Hf₃TaMn₂Au₁₈ (space group I4mm) was studied in PET-OMat-S (machine-learned potential), where its volume per atom equals 18.2 Å³ per atom.

A sheet of BiTeSe4 (space group P2/m) (1 layer) was studied in r²SCAN+D3(BJ), where its average nearest-neighbour interatomic distance equals 2.804 Å, its thickness between the outermost atoms equals 3.439 Å, its a-axis lattice constant equals 3.923 Å and its unit-cell edge length b equals 6.794 Å.

Within N12, the (001) surface of NiCu8 (space group I4/mmm) (5.3 Å film) (remark: doubtful) is found to have a density of states N(E) averaged over approximately E_F ± 0.2 eV of 0.395 states/eV per atom.

Within HSE12s, palladium substituting for gold (PdAu) in NbAu₂ (space group P6/mmm) (1 out of 18) is found to have a density of states N(E) averaged over approximately E_F ± 0.4 eV of 0.260 states/eV per atom.

a (110)-oriented MgZn₂Te₃ surface (space group C222₁) (film thickness 17.7 Å) was studied in AM05 (remark: doubtful: it includes the strain energy of another functional's geometry), where its surface energy equals 0.40 J/m2.

Within PBEsol, the (010) surface of Mn5Ga6 (space group Immm) (9.2 Å film) is found to have a vacuum work function of 4.24 eV.

Ni substituting for Rh (next to 4 Rh, 8 Ti and 2 V) in Ti6VRh5 (space group C2/m) (1 in 15) was studied in PET-OMat-S (machine-learned potential), where its substitutional energy equals 0.94 eV.

a (0001)-oriented Pt₂Ag surface (space group P3̄m1) (film thickness 14.0 Å) was studied in optB88-vdW (remark: doubtful: it includes the strain energy of another functional's geometry), where its surface energy equals 1.30 J/m2.

LuY2Fe3Co6 (space group R-3m) was studied in r2SCAN, where its magnetic moment equals 1.21 Bohr magnetons per atom.

A neutral N vacancy in TiNbWN3 (space group P-6) (36-atom cell, from the pure elements) was studied in PET-MAD-S 1.6 (machine-learned potential), where its E_f equals 3.22 eV.

Within r²SCAN+SOC, the (100) surface of Pt5Ag6 (space group C2/m) (9.1 Å film) (remark: doubtful: it includes the strain energy of another functional's geometry) is found to have a surface energy of 1.67 J/m2.

a (100)-oriented CaCo₂As₂ surface (space group P4/nmm) (film thickness 4.0 Å) was studied in r2SCAN, where its vacuum work function equals 3.64 eV.

a (112̄0)-oriented ScAgSn surface (space group P6̄m2) (film thickness 7.0 Å) was studied in SevenNet-0 (machine-learned potential), where its surface energy equals 0.92 J/m2.

Sc₆Te₅BrS₆ (space group P1̄) (long dopant–dopant distance) was studied in HSE06 (remark: doubtful: it includes the strain energy of another functional's geometry), where its pair interaction energy E_int (negative values indicate attraction) equals -0.303 eV.

A neutral Ca vacancy (9-fold site) in Ca5Bi3O12 (space group P-62m) (40-atom cell) was studied in PBEsol, where its density of states N(E) averaged over approximately E_F ± 0.4 eV equals 0.031 states/eV per atom.

Within LDA, Sc₄Cu₃Ag₃ (space group Amm2) is found to have a volume per atom of 16.5 Å³ per atom.

A neutral Co vacancy (site 3 of 3) in Co7Pd (space group P-6m2) (24-atom cell, Co-rich) was studied in PET-OMat-S (machine-learned potential), where its E_f equals 1.65 eV.

Within MACE-MPA-0 (machine-learned potential), CoNi₄ (space group C2/m) is found to have a B_0 of 216 GPa.

Within LDA, a (111)-oriented vacancy-ordered double perovskite Cs₂SnBr₆ surface (film thickness 18.7 Å) (remark: doubtful: it includes the strain energy of another functional's geometry) is found to have a surface energy of 0.11 J/m2.

Gold substituting for tungsten (AuW) in WO₃ (space group P4̄2₁m) (1 out of 8) was studied in TASK, where its maximum spin magnetic moment on a single atom equals 0.114 μB.

Within LDA, a (001)-oriented AgBS₂ surface (space group P2₁) (film thickness 14.2 Å) (remark: doubtful: it includes the strain energy of another functional's geometry) is found to have a surface energy of 0.46 J/m2.

ordered Hf₀.₂₅Ti₀.₇₅MoC₂ (space group P1̄) was studied in HSE06, where its density of states N(E) averaged over approximately E_F ± 0.4 eV equals 0.234 states/eV per atom.

Within LDA, the (010) surface of Rb2TiF5 (space group Immm) (9.5 Å film) is found to have a theoretical electronic band gap of 0.00 eV.

The (11-20) surface of Ti4RuAlN2 (space group P-6m2) (5.9 Å film) was studied in r2SCAN, where its vacuum work function equals 3.44 eV.

Within PBEsol, Zn substituting for Li in LiCl (space group F-43m) (1 in 27) is found to have a theoretical max. energy gap near E_F of 3.875 eV and a theoretical energy gap between occupied and unoccupied states of 0.329 eV. Measurements on undoped LiCl (rock-salt, Fm-3m) find a band gap of 9.5 eV (approximate).

a (100)-oriented YRhNiB₂C surface (space group I4̄m2) (film thickness 7.2 Å) was studied in HSE06, where its theoretical electronic band gap equals 0.00 eV.

Within r²SCAN+SOC, neutral antisite silicon on the platinum sublattice (SiPt) (5-fold site) in La₂Pt₃AgSi₄ (space group P4̄m2) (40-atom simulation cell) is found to have a density of states N(E) averaged over approximately E_F ± 0.4 eV of 0.380 states/eV per atom.

Within PBEsol, Ca₅Mg₄Y (space group P4/mmm) (remark: without LO-TO splitting) is found to have an ω_max(Γ) of 207 cm^-1.

Ca₄MnHgO₆ (space group C2/m) was studied in TASK, where its conduction-band effective mass equals 0.63 m_0.

Ga₄Al₂P₅As (space group P3m1) was studied in HSE06, where its theoretical max. energy gap near E_F equals 2.039 eV and its theoretical energy gap between occupied and unoccupied states equals 2.039 eV.

Ga substituting for Co in MnCo2Sn (space group Fm-3m) (25% Ga) was studied in PBEsol+DMFT, where its maximum PM-phase persistent d-shell moment equals 3.396 μB and its instantaneous d-shell moment (maximum over sites) equals 3.565 μB.

A neutral zirconium vacancy defect (VZr) (next to 2 Ni and 10 Si) in Zr₂NiSi₃ (space group Fmmm) (24-atom supercell, elemental reference states) was studied in BLYP (remark: doubtful: it includes the strain energy of another functional's geometry), where its E_f equals 2.53 eV.